- α-cristobalite SiO2(101) slab bearing 4.9 single silanols (≡Si-OH) per square nanometer of surface, band of the bend of CH bonded to two C (mixed with the motion of the slab's own bonds; the 7th highest in wavenumber of 7 such; one mode per cell) at the reacting site after the step O-H* + SiPh(OMe)3 → O-SiPh(OMe)2* + MeOH, 1.6 nm² supercell: rev-vdW-DF2 (remark: such values missed their lab check in r2SCAN+rVV10; the product may have lower forms; less sure, as it couples to atoms that were held) harmonic frequency ω 694 cm-1
- silicon (100)-(2×1) surface with one OH group and one hydrogen atom per dimer and the groups lined up on one side of the row, band of the bend of SiH bonded to three Si (4 modes per cell) at the reacting site after the step O-H* + MoO2Cl2 → O-MoO2Cl* + HCl, 1.2 nm² supercell: DFT-PBEsol (remark: the product may have lower forms) intensity-weighted harmonic frequency ΣI_iω_i/ΣI_i 578 cm-1